According to r2SCAN+rVV10, triclinic BiSbCl₆ (#1) has a closest Sb–Cl contact distance of 2.37 Å and a closest Bi–Cl contact distance of 2.54 Å.